[r²SCAN+rVV10 shifted to the HSE06 gap] rubidium strontium cadmium bromide (Rb2SrCdBr6) (space group P21/c, monoclinic): refractive index at long wavelengths = 1.77, electronic permittivity = 3.12, refractive index at 589 nm = 1.80, birefringence at long wavelengths = 0.004, birefringence at 589 nm = 0.005, Abbe number = 31
[r²SCAN+U shifted to the HSE06 gap] potassium protactinium vanadium oxide (K2PaV2O7) (space group C2/m, monoclinic): refractive index at long wavelengths = 2.29, electronic permittivity = 5.23, refractive index at 589 nm = 1.71, birefringence at long wavelengths = 0.678, birefringence at 589 nm = 1.485, onset of direct absorption at 1 per μm = 1.24 eV
[r²SCAN shifted to the HSE06 gap] SrAg(HF2)F4 (space group P-1, triclinic): refractive index at long wavelengths = 1.62, electronic permittivity = 2.64, refractive index at 589 nm = 1.66, birefringence at long wavelengths = 0.311, birefringence at 589 nm = 0.354, Abbe number = 25
[r²SCAN+rVV10 shifted to the HSE06 gap] Ga2TeSeS (space group Cc, monoclinic): refractive index at long wavelengths = 2.67, electronic permittivity = 7.13, refractive index at 589 nm = 2.92, birefringence at long wavelengths = 0.048, birefringence at 589 nm = 0.075, onset of direct absorption at 1 per μm = 2.43 eV